Calculated properties

crystal & symmetry & functional & result \\
\hline
Y2ScZrN4 & P2/m & r2SCAN meta-GGA & shortest Zr–N distance 2.28 Å; shortest Sc–N distance 2.30 Å; shortest Y–N distance 2.40 Å \\
RbBaNbSe4 & P21/m & r2SCAN+rVV10 & shortest Nb–Se distance 2.39 Å; shortest Ba–Se distance 3.29 Å; shortest Rb–Se distance 3.47 Å \\
Nb7W & I4/mmm & r2SCAN meta-GGA & NN Nb–Nb separation 2.83 Å; shortest Nb–W distance 2.83 Å \\
TlAgZrSeS2 & P21/m & r2SCAN meta-GGA & shortest Ag–S distance 2.49 Å; shortest Zr–S distance 2.59 Å; shortest Zr–Se distance 2.66 Å; shortest Tl–S distance 3.21 Å \\
LaMgAu4Al2 & R-3m & r2SCAN meta-GGA & shortest Au–Al distance 2.70 Å; shortest Mg–Au distance 2.73 Å; shortest La–Au distance 3.15 Å \\
ZrRhPdAu & Pmmm & r2SCAN meta-GGA & shortest Pd–Au distance 2.77 Å; shortest Zr–Rh distance 2.77 Å \\
Ti2O3 & Immm & r2SCAN+U & shortest Ti–O distance 1.97 Å \\
K2ZrSe2S & C2/c & r2SCAN+rVV10 & shortest Zr–S distance 2.33 Å; shortest Zr–Se distance 2.62 Å; shortest K–S distance 3.12 Å \\
TlNpSn2Cl8 & P-1 & r2SCAN+U & shortest Sn–Cl distance 2.52 Å; shortest Np–Cl distance 2.74 Å; shortest Tl–Cl distance 3.17 Å \\
NaLi2YAs2 & P-3m1 & r2SCAN meta-GGA & shortest Li–As distance 2.56 Å; shortest Na–Li distance 2.78 Å; shortest Y–As distance 3.01 Å \\
TaPd5As & P4/mmm & r2SCAN meta-GGA & shortest Pd–As distance 2.55 Å; NN Pd–Pd separation 2.77 Å; shortest Ta–Pd distance 2.77 Å \\
KNa2MgH5 & Immm & r2SCAN meta-GGA & shortest Mg–H distance 1.91 Å; shortest Na–H distance 2.32 Å; shortest K–H distance 2.87 Å \\
Mg3Zr2Ga3 & Pmmm & r2SCAN meta-GGA & shortest Zr–Ga distance 2.88 Å; shortest Mg–Ga distance 2.93 Å; NN Mg–Mg separation 2.93 Å \\
CsFeRuAs2 & I-4m2 & r2SCAN meta-GGA & shortest Fe–As distance 2.42 Å; shortest Ru–As distance 2.42 Å; shortest Cs–As distance 3.66 Å \\
CsTlZnF4 & P21/m & r2SCAN meta-GGA & shortest Zn–F distance 1.89 Å; shortest Tl–F distance 2.61 Å; shortest Cs–F distance 3.01 Å \\
ordered Hf0.5Ti0.5Ni2Al & P-6m2 & r2SCAN meta-GGA & shortest Ni–Al distance 2.40 Å; shortest Ti–Ni distance 2.56 Å; shortest Hf–Ni distance 2.66 Å \\
Ba8Ag2Ga & Cm & r2SCAN meta-GGA & shortest Ba–Ag distance 3.33 Å; shortest Ba–Ga distance 3.39 Å \\
HfTiIrCu & F-43m & r2SCAN meta-GGA & shortest Hf–Cu distance 2.75 Å; shortest Hf–Ir distance 2.75 Å; shortest Ti–Ir distance 2.75 Å \\
C4H12GaNO & P21/c & r2SCAN+rVV10 & shortest H–C distance 1.09 Å; shortest N–O distance 1.43 Å; shortest Ga–O distance 1.90 Å \\
Ac3N2Cl3 & Cmcm & r2SCAN+rVV10 & shortest Ac–N distance 2.43 Å; shortest Ac–Cl distance 2.95 Å \\
Tl2PdF4 & C2/m & r2SCAN meta-GGA & shortest Pd–F distance 1.97 Å; shortest Tl–F distance 2.73 Å \\
Sr2Pd4Sn3 & Cmce & r2SCAN meta-GGA & shortest Pd–Sn distance 2.74 Å; shortest Sr–Pd distance 3.02 Å \\
Sc2PdGa8 & P4/mmm & r2SCAN meta-GGA & shortest Pd–Ga distance 2.53 Å; NN Ga–Ga separation 2.81 Å; shortest Sc–Ga distance 2.87 Å \\
KUOS2 & P21/m & r2SCAN+rVV10 & shortest U–O distance 1.84 Å; shortest U–S distance 2.66 Å; shortest K–O distance 2.67 Å \\